{"formula": "NOF (nitrosyl fluoride)", "sg": "Pnma", "case": "(100) facet", "xc": "r2SCAN+rVV10", "ionization potential [eV]": 7.4}
{"formula": "CaMnO3 (calcium manganese oxide)", "sg": "R-3", "case": "(0001) facet", "xc": "r2SCAN+U", "ionization potential [eV]": 4.2}
{"formula": "Ca2MgC3O9", "sg": "P2_12_12_1", "case": "(001) facet", "xc": "r2SCAN", "ionization potential [eV]": 6.5}
{"formula": "Zr2TiN4", "sg": "Pnma", "case": "(201) surface", "xc": "r2SCAN", "ionization potential [eV]": 5.2}
{"formula": "As2Se2S", "sg": "R-3m", "case": "(0001) surface", "xc": "r2SCAN+rVV10", "ionization potential [eV]": 5.4}
{"formula": "VCaO2", "sg": "R-3m", "case": "(10-14) facet", "xc": "r2SCAN+U", "ionization potential [eV]": 1.9}
{"formula": "pyrite-type platinum diphosphide", "sg": "Pa-3", "case": "(100) facet", "xc": "r2SCAN", "ionization potential [eV]": 5.6}
{"formula": "CdAg2SiTe4", "sg": "Pmn2_1", "case": "(010) facet", "xc": "r2SCAN", "ionization potential [eV]": 5.0}